Calculated properties

(110) surface of molybdenum with a 2×1 superstructure of oxygen in threefold hollows at half-monolayer coverage, surface Mo atom (bonded to O and 10 Mo, and to O and C of the adsorbate; 1.2 Å below the adsorbate-free surface's top heavy atom; one of 2 alike) beside intact adsorbed tricarbonyl(1,3-cyclohexadiene)ruthenium, coverage 0.89 per nm² / r2SCAN on r2SCAN+rVV10 geometries (remark: at best metastable, as a reacted form is lower) / Q_Bader of Mo (ground state): 0.62 e / final-state partial charge on Mo from Bader analysis, including the charge of the core hole: 0.16 e